crystal & space group & theory & result \\
\hline
germanium monoxide & No. 44 & r²SCAN+rVV10 & m$_h$* (DOS) 3.0 mₑ; valence-band effective DOS at room temperature 1.3e+20 per cm³; ΔE(VB1–VB2) 1.24 eV \\
SrNi$_2$As$_2$ & No. 129 & r2SCAN & unscreened Drude plasma frequency ħω_p 3.94 eV; minimum unscreened plasma energy over polarizations 2.45 eV; ħω of the lowest plasmon 15.63 eV; quasi-static Q$_{LSPR}$ (−ε$_1$/ε$_2$) at 633 nm 0.45; solar absorptance of an opaque sample 43 %; visible light transmission (VLT) through a 10 nm film 49 % \\
TaFeIr$_2$ & No. 123 & r2SCAN & net spin moment 0.00 Bohr magnetons per atom \\
KRaTaS$_4$ & No. 11 & r²SCAN+rVV10 & mean Bader atomic volume of potassium 22.5 Å3; mean Bader atomic volume of radium 30.8 Å3; mean Bader atomic volume of tantalum 14.4 Å3; mean Bader atomic volume of sulfur 36.1 Å3 \\
Ti$_6$MoIn & No. 166 & r2SCAN & maximum spin moment within an atomic sphere 1.27 μB \\
Er$_5$Ni$_2$In$_4$ & No. 55 & r2SCAN & formation energy -0.62 eV/atom \\
Hf2ZnP & P21/m & r2SCAN & mean Bader atomic volume of hafnium 15.0 Å3; mean Bader atomic volume of zinc 17.3 Å3; mean Bader atomic volume of phosphorus 20.1 Å3 \\
pyrochlore Y$_2$Rh$_2$O$_7$ & - & r2SCAN & 400–700 nm absorption cross section per volume of a sphere in water in the small-particle limit 2.4 μm²/μm³; 700–1350 nm absorption cross section per volume of a sphere in water in the small-particle limit 8.4 μm²/μm³ \\